Simulation summary

HSE run on HgCuAgGeTe4 in I-4, temperature: 300 finished: HSE06 BTE lattice thermal conductivity κL in the best-conducting direction at 300 K = 1.54 W/(m K), average lattice thermal conductivity without isotope scattering at 300 K from the Boltzmann transport equation using HSE06 = 1.53 W/(m K), Γ_4ph/Γ_total of heat-carrying modes (300 K, BTE, HSE06) = 20.0 %, phonon mean free path at 50% cumulative lattice thermal conductivity at 300 K (BTE, HSE06) = 96.6 nm, BTE-calculated a-axis lattice thermal conductivity κL at T = 300 K at the HSE06 level = 1.54 W/(m K), lattice thermal conductivity along the b axis at 300 K from the Boltzmann transport equation with HSE06 = 1.54 W/(m K)
r²SCAN+rVV10 run on AlF3 in Pm-3m finished: ΔEf = -3.9 eV per atom [experiment: AlF3 (hexagonal, R-3c): formation enthalpy = -1504.1 kJ/mol (298 K)]
r²SCAN+rVV10 run on ZrP2Se6 in R3 finished: G = 13 GPa, Young's modulus of elasticity = 30 GPa
GGA-PBEsol run on AlMgY3 in Cmcm finished: volumetric mass density = 4.07 g/cm^3, signed distance to the hull of all other phases (positive above) = 23 meV atom⁻¹, N(EF) = 0.80 per eV per atom
HSE run on La4Ge3 in I-43d finished: calculated band gap Eg = 0.0 eV
r²SCAN+rVV10 run on In4BiTe3 in Pm-3m finished: K0 = 50 GPa
PBE0 run on Rh2CaO4 in Pnma finished: calculated Eg (direct) = 3.58 eV, volumetric mass density = 6.86 g/cm^3
DD-RSH-CAM run on Ti8O13 in R-3 finished: calculated band gap Eg = 0.5 eV
r²SCAN run on Ni2Th4C5 in Pmmm finished: atomic volume = 16 Å^3/atom
r²SCAN run on Nb3InO9 in P2_1/m finished: ΔEf = -2.7 eV per atom
r²SCAN+rVV10 run on SnCu2Tl2Te4(112) surface in Ibam finished: WF = 4.7 eV
r²SCAN run on BiGaLaSb in C222_1 finished: hyperbolic window width ΔE = 0.26 eV, chroma C* = 2, L* value = 75, a* value = 0.00, colour coordinate b* = -2, minimum plasma energy over polarizations = 0.81 eV